Calculated properties

NbAgCo4 (F-43m)
functional: TM
remark: doubtful
average volume per atom: 12 A^3/atom

Ti2Si3C5 (R3m, no. 160)
functional: DFT-r2SCAN
average volume per atom: 11 A^3/atom